With r2SCAN, we obtain for a V$_3$Mn$_5$Si$_{16}$(010) slab (P2$_1$/m, No. 11) a surface energy σ of 2.14 J/m².
With r2SCAN, we obtain for a NaTa$_3$N$_4$(01$\bar{1}$3) slab (P$\bar{3}$m1, No. 164) a surface energy σ of 1.27 J/m².
Calculations on zinc-blende AlAs (F-43m) with r2SCANh yield a magnetic moment per atom of 0.00 Bohr magnetons per atom.
With r2SCAN, we obtain for a Mn$_2$C(001) slab (I4$_1$/amd, No. 141) a WF of 4.42 eV.